crystal	symmetry	system	functional	remark	result
LaPt₄Zn₆	P6̄m2, no. 187	neutral V(Zn) (12-fold site), calculated in a cell of 33 atoms	r2SCAN+SOC	-	density of states within about 0.4 eV of the Fermi energy 0.355 states/eV per atom
Sr₅RhAg₂	P1̄, no. 2	Au(Rh), 1 out of 4	DFT (LDA)	-	density of states within about 0.4 eV of the Fermi energy 0.632 states/eV per atom
YPt₂Ni₃	P6/mmm, no. 191	-	PBEsol+DMFT	-	largest persistent d-electron local moment in the paramagnet 0.250 Bohr magnetons; largest instantaneous d-shell magnetic moment 1.048 Bohr magnetons; m*/m_band 1.867
Sn₃PbO₈	Pm, no. 6	-	MS0	-	direction-averaged hole mass mh (harmonic mean) 1.932 m_0
PdZn₅	-	(010) thin film, thickness of about 12 Å, with substitution of the outermost Zn by Cd	DFT-HSE06	-	E_vac − EF 3.95 eV
Mg3Au2Zn2	Cmmm	neutral H interstitial, 28-atom cell	DFT-HSE06	doubtful	density of states within about 0.4 eV of the Fermi energy 0.219 states/eV per atom
Al₂Si₂O₇	P2₁/c, no. 14	neutral Si(Al), 44-atom host supercell, chemical potentials taken from the elemental phases	DFT (LDA)	doubtful: it includes the strain energy of another functional's geometry	E_form 4.42 eV
V₄Pd	Fmmm, no. 69	(100) facet, 9.2 Å thick	DFT-r2SCAN	-	surface energy γ 2.53 J/m2
Na₂Li₂SrP₂	R3̄m, no. 166	(112̄0) facet, 8.8 Å thick	rev-vdW-DF2	-	electron affinity χ 2.88 eV
Ba₂In₄GeSn₃	P4̄m2, no. 115	neutral V(In) (site 3 of 3), 30-atom host supercell, chemical potentials taken from the elemental phases	PET-OMat-S (machine-learned potential)	-	E_form 0.32 eV
Sc2Mn3Cd4	Fmmm	-	SevenNet-0 (machine-learned potential)	doubtful: it relaxed to a cell whose proportions differ from the given one's by over 8%	heat of formation -0.07 eV per atom
hcp Ag	-	Al(Ag), 1 out of 36	DFT-PBEsol	doubtful	density of states within about 0.4 eV of the Fermi energy 0.256 states/eV per atom
Hf₂PtS₂Se₄	Cm, no. 8	-	r2SCAN+D3(BJ)	doubtful	direction-averaged hole mass mh (harmonic mean) 0.420 m_0
Ti₂Ga₅	P4/mbm, no. 127	(100) facet, 9.0 Å thick	DFT-HSE06	-	calculated band-gap energy 0.00 eV
Cs₄Ba₂Cl₄IBr₃	Amm2, no. 38	-	DFT-HSE06	-	calculated band-gap energy 5.02 eV
Ca2AgAuAs2	P-6m2	-	rev-vdW-DF2	-	density of states within about 0.2 eV of the Fermi energy 0.047 states/eV per atom
BaZnSn₂	C2/c, no. 15	Cu(Zn), 1 out of 8	DFT-PBEsol	-	density of states within about 0.4 eV of the Fermi energy 0.309 states/eV per atom
Ag4Al3GaTe8	Cm	-	DFT-PBEsol	-	density of states within about 0.4 eV of the Fermi energy 0.102 states/eV per atom; energy relative to the composition-weighted average of AgAlTe₂ and AgGaTe₂ in their Pmn21 forms -0.171 meV atom⁻¹
In₄NPAs₂	Pmm2, no. 25	neutral P(In) (next to 2 N), 32-atom host supercell, chemical potentials taken from the elemental phases	DFT-PBEsol	-	E_form 1.02 eV
Sr₅Ga₂	C2/c, no. 15	-	DFT-PBEsol	-	minimum optical phonon frequency ω_min at the Γ point (imaginary modes negative) 39.69 cm⁻¹
AuCu2In4	C2/m	-	PET-MAD-S 1.6 (machine-learned potential)	-	heat of formation -0.11 eV per atom
Mn₂CoNi₅	P4/mmm, no. 123	-	DFT-r2SCAN	-	density of states within about 0.4 eV of the Fermi energy 0.633 states/eV per atom; spin polarization P close to the Fermi level -41.50 %; maximum local spin moment 3.646 Bohr magnetons
MgPb6S7	C2/m	(001) surface, 9.1 Å film	LAK	-	calculated band-gap energy 1.77 eV
Pt5In2Ga	Pbam	-	DFT (LDA)	doubtful: it includes the strain energy of another functional's geometry	energy relative to the composition-weighted average of Pt₅Ga₃ and Pt₅In₃ in their Pbam forms -4.033 meV atom⁻¹